Simulation summary

Crystal; Case; Functional; Remark; Vacuum level offset ΔE_vac (positive polar face minus negative polar face) [eV]
isolated HfO₂(101) slab of 6 cation layers cleaved from the bulk polar orthorhombic Pmn21 phase; indexed on a 3.4 × 5.1 × 3.8 Å cell, with 1 × (OH⁻ added on the positive face and H⁺ added on the negative face) per 26 Å² cell, faces named by its polarization as cut; HSE06 on r2SCAN+rVV10 geometries; "not checked against measurements; the film left that phase as it relaxed, and what it became depends on the search; sensitive to the arrangement of H"; 0.51
polar o-phase (Pca21) Hf₀.₅Zr₀.₅O₂ (100) film with 6 layers of metal ions and vacuum on both sides; P ∥ c, alt. Hf/Zr planes, O swapped for NH on both sides, 2 per side per 26 Å²; PBEsol on r2SCAN+rVV10 geometries; "not checked against measurements; sensitive to the arrangement of H"; -0.15
polar o-phase (Pca21) ZrO₂ (101) film with 8 layers of metal ions and vacuum on both sides; polar axis along c, 1 O replaced by NH on each surface per 37 Å² cell; LDA on r2SCAN+rVV10 geometries; "not checked against measurements; it may have no barrier to the lower form; sensitive to the arrangement of H; only metastable"; -2.09